Computed values

With r2SCAN+D3(BJ), we obtain for AsBi2P3 (Cm) (remark: doubtful: the cell and its end members may not have kept one structure) an energy of mixing from AsP5 and AsBi5 in the Cm structure of 82.23 meV/atom.